Calculated properties

Formula, Space group, System, Theory, Result
Al4 Cu1 O8 Zn1, F-43m, 4 GPa, PBEsol+DMFT, maximum PM-phase persistent d-shell moment 0.945 Bohr magnetons; largest instantaneous d-shell moment m_inst 0.974 Bohr magnetons
In2 Mg3 Ni2, R-3m, -, PBEsol+DMFT, maximum PM-phase persistent d-shell moment 0.041 Bohr magnetons; largest instantaneous d-shell moment m_inst 0.904 Bohr magnetons; quasiparticle mass renormalization 1.123
As1 Cu5 Mn1, P4/mmm, -, PBEsol+DMFT, maximum PM-phase persistent d-shell moment 3.633 Bohr magnetons; largest instantaneous d-shell moment m_inst 3.739 Bohr magnetons
Hf1 Se3 Te1 V1, Pm, at the lattice parameters of HfTaSe₃Te, PBEsol+DMFT, maximum PM-phase persistent d-shell moment 1.437 Bohr magnetons; largest instantaneous d-shell moment m_inst 2.182 Bohr magnetons; quasiparticle mass renormalization 2.392